Simulation summary

When LiGdAg8Cd2Ge4Te8Se8 (C2) is calculated with r2SCAN+rVV10, the average volume per atom is 28.7 Å3/atom.
We ran DFT (r2SCAN) on RbBaHf6N9 (C2) and found that its average volume per atom is 14.9 Å3/atom.
We ran DFT (r2SCAN) on NaHf2N3 (P63/mmc) and found that its average volume per atom is 12.6 Å3/atom.
We ran r2SCAN+U on MnInF3 (Pm-3m) and found that its average volume per atom is 15.2 Å3/atom.